Calculated properties

AuAlS2 (P63/mmc) by evGW@r2SCAN → calculated energy gap 2.8 eV
Pb<sub>3</sub>SrNb<sub>2</sub>O<sub>9</sub> (P-3m1, trigonal), fixed Ba<sub>3</sub>SrNb<sub>2</sub>O<sub>9</sub> cell by DFT-HSE06 → calculated energy gap 3.8 eV
In<sub>3</sub>AlAs<sub>4</sub> (R3m, rhombohedral) by GW (G₀W₀@r2SCAN) → calculated energy gap 0.9 eV
TiMn<sub>2</sub>Ga (Fm-3m, cubic), biaxial ε<sub>∥</sub> = -2.4%, (001) plane by DFT-r2SCAN (remark: doubtful) → calculated energy gap 0.0 eV